Simulation summary

TASK run on D1a WNi4 (remark: not checked against measurements) finished: ballistic conductance per area (across the (001) plane) = 0.761 ×10¹⁵ S/m², ballistic conductance per area (across the (100) plane) = 0.531 ×10¹⁵ S/m², ballistic conductance per area (across the (110) plane) = 0.533 ×10¹⁵ S/m², ballistic conductance per area (across the (101) plane) = 0.704 ×10¹⁵ S/m², ballistic conductance per area (across the (111) plane) = 0.677 ×10¹⁵ S/m², ballistic conductance per area (mean over all planes) = 0.614 ×10¹⁵ S/m²
r2SCAN meta-GGA run on Nb3B4 [Immm, no. 71] (remark: not checked against measurements) finished: ballistic conductance per area (across the (001) plane) = 0.620 ×10¹⁵ S/m², ballistic conductance per area (across the (100) plane) = 0.813 ×10¹⁵ S/m², ballistic conductance per area (across the (010) plane) = 0.720 ×10¹⁵ S/m², ballistic conductance per area (across the (110) plane) = 0.729 ×10¹⁵ S/m², ballistic conductance per area (across the (101) plane) = 0.805 ×10¹⁵ S/m², ballistic conductance per area (across the (011) plane) = 0.716 ×10¹⁵ S/m²
HSE06 hybrid DFT run on TiRuP [P-62m, no. 189] (remark: not checked against measurements; the lattice has imaginary phonons at 295 K in one or more functionals) finished: ballistic conductance per area (across the (0001) plane) = 0.454 ×10¹⁵ S/m², ballistic conductance per area (across the (10-10) plane) = 0.293 ×10¹⁵ S/m², ballistic conductance per area (across the (11-20) plane) = 0.286 ×10¹⁵ S/m², ballistic conductance per area (across the (10-11) plane) = 0.429 ×10¹⁵ S/m², ballistic conductance per area (mean over all planes) = 0.368 ×10¹⁵ S/m²
GGA-PBEsol run on Lu2Ni2Al [Immm, no. 71] (remark: not checked against measurements) finished: ballistic conductance per area (across the (001) plane) = 0.530 ×10¹⁵ S/m², ballistic conductance per area (across the (100) plane) = 0.687 ×10¹⁵ S/m², ballistic conductance per area (across the (010) plane) = 0.386 ×10¹⁵ S/m², ballistic conductance per area (across the (110) plane) = 0.612 ×10¹⁵ S/m², ballistic conductance per area (across the (101) plane) = 0.696 ×10¹⁵ S/m², ballistic conductance per area (across the (011) plane) = 0.439 ×10¹⁵ S/m²
r²SCAN with spin–orbit coupling run on Sc3OsC4 [Immm, no. 71] (remark: not checked against measurements; the lattice has imaginary phonons at 295 K in one or more functionals) finished: ballistic conductance per area (across the (001) plane) = 0.178 ×10¹⁵ S/m², ballistic conductance per area (across the (100) plane) = 0.299 ×10¹⁵ S/m², ballistic conductance per area (across the (010) plane) = 0.614 ×10¹⁵ S/m², ballistic conductance per area (across the (110) plane) = 0.444 ×10¹⁵ S/m², ballistic conductance per area (across the (101) plane) = 0.296 ×10¹⁵ S/m², ballistic conductance per area (across the (011) plane) = 0.582 ×10¹⁵ S/m²